Calculated properties

At the PBE+D3(BJ) level, monoclinic Al3B5Sb8 (space group Pm) shows a density of 5.525 g/cc, a nearest-neighbor distance averaged over all atoms of 2.324 Å, a lattice parameter a of 6.579 Å, a lattice constant b of 3.631 Å, a lattice constant c of 14.21 Å and a conventional-cell β of 100.9 °.
According to PBE, tetragonal AgAl2Co (space group P4/mmm) (remark: not the ground state) has a density of 6.525 g/cc, a nearest-neighbor distance averaged over all atoms of 2.633 Å, a lattice parameter a of 4.272 Å, a lattice constant c of 3.078 Å and an average nearest-neighbor distance at the 8-coordinate Ag site of 2.633 Å.
At the PBE level, Y2ScTaO7 (space group Cmmm) shows a density of 5.868 g/cc, a nearest-neighbor distance averaged over all atoms of 2.099 Å, a lattice parameter a of 7.316 Å, a lattice constant b of 10.50 Å, a lattice constant c of 3.798 Å and an average nearest-neighbor distance at the 6-coordinate Y site of 2.293 Å.
At the rev-vdW-DF2 level, trigonal C3SiSn4 (space group P3m1) shows a density of 6.207 g/cc, a nearest-neighbor distance averaged over all atoms of 2.199 Å, a lattice parameter a of 3.530 Å, a lattice constant c of 13.36 Å and an average nearest-neighbor distance at the 3-coordinate Sn site of 2.382 Å.
At the PBE level, trigonal As4I4P2Pb3 (space group P3m1) shows a density of 4.686 g/cc, a nearest-neighbor distance averaged over all atoms of 2.546 Å, a lattice parameter a of 7.260 Å, a lattice constant c of 11.57 Å and an average first-shell bond length around the Pb site of 3.597 Å.
At the PBE level, Ga2AlNAs2 (space group Imm2) shows a density of 4.886 g/cc, a nearest-neighbor distance averaged over all atoms of 2.243 Å, a lattice parameter a of 3.743 Å, a lattice constant b of 3.833 Å, a lattice constant c of 15.65 Å and an average nearest-neighbor distance at the 4-coordinate N site of 2.097 Å.
According to PBEsol, bcc W has a density of 19.40 g/cc, a nearest-neighbor distance averaged over all atoms of 2.734 Å, a lattice parameter a of 3.157 Å and an average nearest-neighbor distance at the 8-coordinate W site of 2.734 Å. When it is measured, the density is 19.3 g/cm³ (bulk) and a = 3.16 Å (bcc, 298 K).
At the PBE level, bcc Fe (space group Im-3m) shows a density of 8.153 g/cc, a nearest-neighbor distance averaged over all atoms of 2.454 Å, a lattice parameter a of 2.833 Å and an average nearest-neighbor distance at the 8-coordinate Fe site of 2.454 Å. In the lab, it shows a density of 7.87 g/cm³ (α) and a = 2.932 Å (bcc, high-temperature, above 1394 C).